transition-state theory on HSE06-D3(BJ)//r²SCAN+rVV10 (no better than guessing on published processes) predicts that the initial uptake of bis(ethylbenzene)molybdenum with no inhibitor on wurtzite CoO(0001) with 5.7 bridging OH per nm² (a model of cobalt's native oxide) versus amorphous SiO$_2$ with 4.1 OH per nm² (precursor pressure at the surface 10 Pa) (remark: r2SCAN+rVV10 missed its lab check on sticking probabilities; first steps on ideal surfaces, not a film's selectivity; one patch of a glass that a learned potential made; the limits are for a further step that takes 1 s or no time; the slab has a lower form; this approach missed its lab check on selectivity; uptake on SiO2 is rough; uptake on oxidised Co may be too low) has a lower limit of log10(uptake rate on oxidized Co / uptake rate on SiO$_2$) at 150 °C of -1.5, a lower limit of log10(uptake rate on oxidized Co / uptake rate on SiO$_2$) at 250 °C of -1.1, a lower limit of log10(uptake rate on oxidized Co / uptake rate on SiO$_2$) at 350 °C of -0.8, an upper limit of log10 of the uptake rate on oxidised Co over that on SiO$_2$ at 150 °C of 0.9, an upper limit of log10 of the uptake rate on oxidised Co over that on SiO$_2$ at 250 °C of 3.5 and an upper limit of log10 of the uptake rate on oxidised Co over that on SiO$_2$ at 350 °C of 5.2.